{"formula": "PbCdSeTe", "sg": "R3m", "xc": "PET-OMat-S (machine-learned potential)", "Hill shear modulus [GPa]": 15.59, "VRH Young's modulus [GPa]": 41.97, "C11 [GPa]": 67.91, "C12 [GPa]": 36.17, "C13 [GPa]": 34.42, "C33 [GPa]": 63.07}
{"formula": "Ga5P2As2Sb", "sg": "Cm", "xc": "PET-MAD-S 1.6 (machine-learned potential)", "remark": "without LO-TO splitting", "maximum zone-center phonon frequency (no LO-TO splitting) [cm^-1]": 350}
{"formula": "Cu2ClBr", "sg": "Pmc2_1", "case": "(010) facet, thickness t = 13.2 Å", "xc": "DFT-LDA", "remark": "doubtful: it includes the strain energy of another functional's geometry", "E_surf [J/m2]": 0.0}
{"formula": "In3Ga2As3Sb2", "sg": "Cm", "case": "neutral indium-on-antimony antisite defect (next to 4 In), 30-atom supercell, elemental reference states", "xc": "MACE-MPA-0+D3(BJ) (machine-learned potential)", "formation enthalpy [eV]": 0.9}